Calculated properties

PBEsol ΔSCF on r2SCAN+rVV10 geometries predicts that a C atom (in C6H15HfN2; bonded to 3 H and N; one of 2 alike) of the adsorbed product of the step O-Hf(NEtMe)3* → O-Hf(NEtMe)(NMeCHMe)* + HNEtMe (earlier: Hf(NEtMe)4 binds at O-H and loses NEtMe as HNEtMe) on α-cristobalite SiO2(101) with 4.9 single silanols per nm² (coverage 0.61 per nm²) (remark: its lab check passed, but had no case like this; the product may have lower forms) has a core-level C 1s binding energy (from the vacuum level of the adsorbate-free surface, calibrated to one measured line) of 290.52 eV.
LDA on rescaled PBEsol geometries gives the step along [3-31] on the (110) surface of WSi2 (C11b structure, unreconstructed, one layer high, from the vicinal (4 3 -3) surface with terraces 7.9 Å wide) (remark: the same calculation in r2SCAN+rVV10 missed its lab check) a step formation energy per period of 1098 meV and a step formation energy per length of 140.4 meV/Å.
rev-vdW-DF2 predicts that the reaction TaH* → Ta* + H* on N-terminated ε-TaN(10-11) has a Ta-H distance in the transition state (breaking bond) of 2.77 Å, a magnitude of the transition state's imaginary frequency (rigid slab) of 395 cm-1, a net Bader charge on the adsorbate in the transition state of 0.35 e and a zero-point correction to the forward barrier of -0.07 eV.
HSE06 gives Hf incorporated on the C sublattice in 4H-silicon carbide (2b site, CN = 4 (Si), d_avg = 1.88 Å) a distance from the Hf atom to its nearest neighbour, C (charge +3) of 2.18 Å, a displacement of the Hf atom from the lattice site (charge +3) of 1.54 Å, a distance from the Hf atom to its nearest neighbour, C (charge +2) of 2.18 Å, a displacement of the Hf atom from the lattice site (charge +2) of 1.50 Å, a distance from the Hf atom to its nearest neighbour, C (charge +1) of 2.23 Å and a displacement of the Hf atom from the lattice site (charge +1) of 1.45 Å.
harmonic transition-state theory on optB88-vdW//rev-vdW-DF2 gives the reaction SiF3* → SiF2* + F* on Si-terminated NiSi2(111) (remark: the same calculation in rev-vdW-DF2 missed its lab check on barriers) a log10 of the forward rate constant in s⁻¹ (200 °C) of 0.9, a log10 of the forward rate constant in s⁻¹ (300 °C) of 2.9, a log10 of the forward rate constant in s⁻¹ (400 °C) of 4.3 and a log10 of the backward rate constant in s⁻¹ (300 °C, per site at unit coverages) of 6.0.
r2SCAN-D4/SMD//B3LYP-D4 gives the scission by HF(aq) with H₃PO₄(aq) of the Si–N bond in the Si(OH)₃-N(SiH₃)₂ cluster model of SiN_x (reactants plus 3 explicit H2O, preformed etchant complex conc. 1 M, associative mechanism) (remark: this method missed its lab check; the change with temperature is unreliable; ωB97M-V's Si-N barriers are far below those from measured etch rates) a log10 of the Eyring rate per bond in s⁻¹ (80 °C, 1 mol/L of preassociated etchant) of 3.4 and a log10 of the Eyring rate per bond in s⁻¹ (160 °C, 1 mol/L of preassociated etchant) of 3.0.
PBEsol + a Boltzmann size-effect model gives Pd₂MgCa₂ [Immm, orthorhombic] (single-crystalline, specularity parameter p = 0, average over crystal orientations) (remark: not checked against measurements; its bulk resistivity comes from a calculation that missed its lab check) a square-wire resistivity at 295 K (5 nm wide) of 36.2 μΩ cm, a square-wire resistivity at 295 K (10 nm wide) of 21.6 μΩ cm, a square-wire resistivity at 295 K (20 nm wide) of 14.1 μΩ cm and a square-wire resistivity at 295 K (50 nm wide) of 9.58 μΩ cm.
rev-vdW-DF2 gives nickel trialuminide (NiAl₃) [Pnma, orthorhombic] (remark: not checked against measurements) a harmonic free energy of formation at 200 °C of -0.403 eV/atom, a harmonic free energy of formation at 300 °C of -0.400 eV/atom and a harmonic free energy of formation at 400 °C of -0.397 eV/atom.
r2SCAN+rVV10 gives the reaction Mo(C6H6)2 → Mo(C6H6)* + C6H6 at a full inhibitor layer of (dimethylamino)trimethylsilane (bound by SiMe3(NMe2) + H* → SiC3H9* + C2H7N; 2.7 per nm²), less one molecule per cell, on amorphous Al2O3 with 7.2 OH per nm² (1.11 nm² cell) (remark: not checked against measurements; a structure isn't fully relaxed; from a constrained structure, not a true saddle; one patch of a glass that a learned potential made; the slab has a lower form; the true top may be higher) a transition-state energy (relative to the separated reactants) of 0.44 eV and a shift of the transition-state energy by the inhibitor (inhibited less uninhibited surface, each at its best site) of -0.47 eV.
a collision-limit estimate on ωB97M-V//PBE0-D3(BJ) predicts that the gas-phase reaction AlCl2(SMe) → AlCl2 + SMe (remark: not checked against measurements) has a log10 of an upper bound on the high-pressure rate constant in s⁻¹ (200 °C) of -22.7, a log10 of an upper bound on the high-pressure rate constant in s⁻¹ (300 °C) of -15.5 and a log10 of an upper bound on the high-pressure rate constant in s⁻¹ (400 °C) of -10.5.
HISS predicts that a vacant Si site near the boundary between Si₃N₄ and a Si(001) substrate (3.8 Å on the Si side of interface 2, site bonded to 4 Si atoms) (remark: one site in one model; one charge is only metastable; a nearby site is lower; a lower state of another sort isn't counted; includes a wider rearrangement of the stack; not converged with the cell's size; the same calculation in HSE06 missed its lab check) has a transition level above valence band of Si (+2/+1) of -0.27 eV.
r2SCAN molecular dynamics gives one impact of a neutral 6.8 eV Xe atom on bare Pt(111) (incident at 30° from the normal, on a line that passes 1.38 Å from Pt at the top and 1.86 Å from Pt at the top, slab at 0 K, depths below the host's highest atom, negative above it) (remark: one trajectory, not a mean) a distance from the projectile to its nearest atom (at 122.8 fs) of 2.63 Å, a distance from the projectile to its nearest atom (at 152.8 fs) of 2.70 Å, a distance from the projectile to its nearest atom (at 211.7 fs) of 3.25 Å, a distance from the projectile to its nearest atom (at 240.4 fs) of 3.68 Å, a distance from the projectile to its nearest atom (at 269.2 fs) of 3.91 Å and a distance from the projectile to its nearest atom (at 327 fs) of 4.64 Å.
r2SCAN+rVV10 gives a polar orthorhombic ZrO₂(001) thin film (space group Pca2_1) with cobalt-terminated CoSi₂(001) top and bottom electrodes shorted together (film thickness 8 cation planes, fluorite-structured CoSi₂ strained in-plane to match the film, atomically sharp interfaces, single-domain state, P measured from cubic fluorite) (remark: not checked against measurements) an out-of-plane polarization in the film's middle as a share of the bulk's of 129 %.
PBEsol on HSE06 geometries predicts that an interstitial F atom adjacent to a substitutional Zn impurity in diamond cubic silicon [Fd3̄m, cubic] (Q = 0, S = 1/2, point group ~Cs) has a net spin on all the F atoms of 0.01 electrons, a net spin on all the Si atoms of 0.90 electrons and a net spin on all the Zn atoms of 0.09 electrons.
detailed balance with unit sticking on rev-vdW-DF2 predicts that CH₂CO on Mo(110) (remark: this method missed its lab check on binding energies) has a log10 of the desorption rate constant in s⁻¹ (200 °C) of -11.5, a log10 of the desorption rate constant in s⁻¹ (300 °C) of -6.4 and a log10 of the desorption rate constant in s⁻¹ (400 °C) of -2.9.
PBEsol gives perovskite SrTiO3 with 4 Ba for Sr in 8 formula units (one quasi-random cell, (001) film at -3% biaxial strain, space group P42mc, pseudocubic axes a ≤ b, single domain at 0 K and fixed strain) (remark: the same calculation in r2SCAN+rVV10 missed its lab check; for one orientation of the dopants; the cell is polar, so this may be a frozen ferroelectric's response; omits the quantum motion that keeps real SrTiO3 non-polar) a mean static permittivity of 49.1, a static permittivity normal to the film of 23.0, a static permittivity along a of 62.1, a static permittivity along b of 62.1 and a static permittivity along c of 23.0.